Computed values

Compound & Symmetry & Theory & Remark & Alloy formation enthalpy from the P$\bar{3}$1m parent compounds Sn$_2$PtSe$_6$ and Sn$_2$PtS$_6$ [meV per atom] \\
\hline
PtS$_5$SeSn$_2$ & No. 8 & OFR2 & doubtful: it includes the strain energy of another functional's geometry & 2.572 \\